First-principles data

In experiments on CuGaTe2 (I-42d), the refractive index is 2.83 (at 2480 nm).
Task: estimate the mBEEF result for CuGaTe2 (space group P-4m2).
Answer: onset of strong absorption (10 per μm) 1.335 eV, reflectance at 589 nm 30.58 %, refractive index at 589 nm 3.191, extinction coefficient at 589 nm 0.907, refractive index at 193 nm 1.879 and extinction coefficient at 193 nm 2.093

Q: What does HSE06 hybrid DFT give for AlKS₂ (space group C2)?
A: The formation energy is -1.40 eV/atom.

Task: estimate the SCAN result for MoNb₂O₈ (space group Cmm2) (biaxially strained by +3% in the (001) plane, cell otherwise fixed).
Answer: calculated band gap 1.57 eV

Task: estimate the DFT-LDA result for PuSi₃ (space group Pm3̄m) (remark: not the ground state).
Answer: volume 15.5 Å³/atom

Task: estimate the r2SCAN meta-GGA result for Pb3Si13 (space group R3m).
Answer: volume 23.2 Å³/atom

Task: estimate the DFT-LDA result for Ge₂IrPdSi₂ (space group R3̄m) (remark: doubtful: it includes the strain energy of another functional's geometry).
Answer: formation energy -0.30 eV/atom

Q: What does DFT-LDA give for Cs2Cd2PBi (space group P4mm)?
A: The calculated band gap is 0.00 eV.

Q: What does SevenNet-0 (machine-learned potential) give for BaMg₂O₈P₂ (space group P3̄) (biaxial ε∥ = -3%, (0001) plane)?
A: The energy relative to the unstrained cell is 9.325 meV/atom and the mean in-plane stress, positive in tension is -3.119 GPa.

Q: What does DFT-LDA give for SSeSn (space group P6₃mc)?
A: The lowest optical phonon at the zone centre (negative if imaginary) is 26.41 cm⁻¹.

Q: What does PET-OMat-S (machine-learned potential) give for MgZn5SeTe5 (space group P3m1)?
A: The bulk modulus is 42 GPa.

Q: What does TASK give for NbSSe₇W₃ (space group P3m1) (under 4.5 GPa pressure)?
A: The density of states within about 0.4 eV of the Fermi level is 0.198 states/eV per atom.

Task: estimate the PET-OMat-S (machine-learned potential) result for GeIrNi₃Si (space group P6̄m2).
Answer: lowest optical phonon at the zone centre (negative if imaginary) 37.64 cm⁻¹

Q: What does r2SCAN meta-GGA give for infinite-layer NiO₂Y (remark: doubtful)?
A: The elastic constant C44 is 37.99 GPa, the largest spin moment on one atom is 0.868 μB, the Poisson's ratio (Hill average) is 0.308, the longitudinal speed of sound in a polycrystal is 6.538 km/s, the transverse speed of sound in a polycrystal is 3.444 km/s and the elastic Debye temperature is 507.3 K.

Task: estimate the DFT-LDA result for Fe₅GaSn₂ (space group I4/mmm) (remark: doubtful: it relaxed to a cell whose proportions differ from the given one's by over 8%).
Answer: density of states within about 0.2 eV of the Fermi level 0.798 states/eV per atom, spin polarisation near the Fermi level 5.95 %, shear modulus (Hill average) 102.6 GPa, Young's modulus (Hill average) 265.2 GPa, elastic constant C11 312.6 GPa and elastic constant C12 160.3 GPa

Q: What does PBEsol+U+SOC give for CuAl3P2Se2 (space group P-4m2)?
A: The hole mass (harmonic mean over directions) is 0.394 m_e, the shear modulus (Hill average) is 35.42 GPa, the Young's modulus (Hill average) is 92.23 GPa, the elastic constant C11 is 136.3 GPa and the elastic constant C12 is 36.97 GPa.

Q: What does DFT (PBEsol) give for Al₃Ni₂Ru₄SiTi₂ (space group I4mm) (biaxial ε∥ = -2%, (001) plane)?
A: The volume is 12.6 Å³/atom.

Task: estimate the r2SCAN meta-GGA result for GeO₈ScSiTa (space group I4̄m2) (biaxial ε∥ = +0.8%, (001) plane) (remark: doubtful).
Answer: electron effective mass 2.19 m_e

Q: What does WC give for CuLi₂PS₄ (space group I4̄2m)?
A: The calculated smallest direct gap is 1.688 eV.

Task: estimate the HSE06 hybrid DFT result for Al₂LaPd₂ (space group P4/nmm) (biaxial ε∥ = +1.5%, (001) plane).
Answer: volume 20.0 Å³/atom

Task: estimate the PBE+U result for CoCsO₄Ti (space group Cm).
Answer: magnetic moment 0.00 μB/atom

Q: What does LDA+U give for F₂MnS₆ (space group C2/m) (biaxial ε∥ = -3.6%, (010) plane)?
A: The largest spin moment on one atom is 4.169 μB.

Task: estimate the DFT (PBEsol) result for ZnNbF6 (space group Fm-3m) (-1.5% biaxial strain in the (001) plane).
Answer: volume 15.4 Å³/atom

Q: What does r2SCAN meta-GGA give for Al₂Co₃Ir₂Pt (space group Pmmm) (biaxial ε∥ = -1%, (001) plane)?
A: The longest distance from Ir to its first shell of neighbours is 2.736 Å and the strain normal to the (001) plane is 1.141 %.

Task: estimate the PBEsol+SOC result for Ge₃Pu (space group Pm3̄m) (remark: not the ground state).
Answer: density of states within about 0.2 eV of the Fermi level 1.326 states/eV per atom, largest spin moment on one atom 4.062 μB and largest orbital moment on one atom, in size 1.952 μB

Q: What does rVV10 give for C₄H₁₂Br₆O₄Ta₂ (space group P1̄) (biaxial ε∥ = -1.5%, (001) plane) (remark: doubtful)?
A: The electron effective mass is 5.51 m_e.

As measured, ClK (Fm-3m) has an electronic permittivity of 2.13 (NaCl structure, square of refractive index) and a refractive index of 1.4904 (at 589 nm, 293 K, relative to air).
Q: What does DFT (PBEsol) give for sylvite (ClK)?
A: The mean electronic relative permittivity is 2.385, the long-wavelength refractive index (mean over directions) is 1.544 and the birefringence (extraordinary less ordinary index) is 0.000.

Task: estimate the HSE06 hybrid DFT result for IrIn2BiO8 (space group Cmmm) (-0.8% biaxial strain in the (001) plane).
Answer: calculated band gap 1.38 eV

Q: What does MS-B86bl give for AuPd₂V (space group P4/mmm)?
A: The density of states within about 0.2 eV of the Fermi level is 0.851 states/eV per atom and the mean Fermi velocity is 4.299 10⁵ m/s.

Task: estimate the HISS result for HfSnMgN (space group Cmcm).
Answer: density of states within about 0.2 eV of the Fermi level 0.292 states/eV per atom

Task: estimate the HSE06 hybrid DFT result for Au₂Pb₃ (space group P6₃/mmc) (biaxial ε∥ = -0.5%, (0001) plane).
Answer: density of states within about 0.2 eV of the Fermi level 0.433 states/eV per atom, energy relative to the unstrained cell 0.166 meV/atom and mean in-plane stress, positive in tension -0.276 GPa

Q: What does DFT (PBEsol) give for Al₃Mo₂ (space group I4/mmm) (under 1.5 GPa pressure)?
A: The volume is 15.0 Å³/atom.

Task: estimate the MACE-MPA-0 (machine-learned potential) result for C₄Hf₅O (space group Immm).
Answer: lowest optical phonon at the zone centre (negative if imaginary) 97.67 cm⁻¹